Within r²SCAN, an O atom (bonded to 3 In and 1 Zn; 2.82 Å from the defect) at an O vacancy (charge 0; the missing O was bonded to 1 In and 2 Zn; nearest metals Zn at 1.9 Å, In at 1.9 Å, Zn at 2.3 Å, Ga at 2.8 Å and Ga at 3.0 Å) in non-crystalline InGaZnO4 (remark: not checked against measurements; a learned potential made the glass; with the core hole its sign may differ) is found to have an initial-state chemical shift of the O 1s binding energy from its mean in the defect-free film of -0.10 eV and a change in the atom's initial-state O 1s binding energy on introducing the defect of 0.22 eV.
The etch step (*O)3Si(SH) + H2O(g) → (*O)3Si(OH) + H2S(g) (H2O replacing SH) on (101) surface of α-cristobalite SiO2 with a single-silanol density of 4.9 nm⁻² (1.63 nm² supercell) was studied in transition-state theory on rev-vdW-DF2//r2SCAN+rVV10 (remark: r2SCAN+rVV10 missed its lab check on barriers; a higher saddle may lie on the way), where its base-10 logarithm of the reaction rate in s⁻¹ per unoccupied site, starting from the gaseous reactant at 1 Torr and 25 °C equals -8.5, its base-10 logarithm of the reaction rate in s⁻¹ per unoccupied site, starting from the gaseous reactant at 1 Torr and 250 °C equals -4.1, its base-10 logarithm of the reaction rate in s⁻¹ per unoccupied site, starting from the gaseous reactant at 1 Torr and 600 °C equals -1.6, its log10 of the elementary-step rate constant in s⁻¹ from the adsorbed state at T = 25 °C equals -8.4, its log10 of the elementary-step rate constant in s⁻¹ from the adsorbed state at T = 250 °C equals 0.6 and its log10 of the elementary-step rate constant in s⁻¹ from the adsorbed state at T = 600 °C equals 5.3.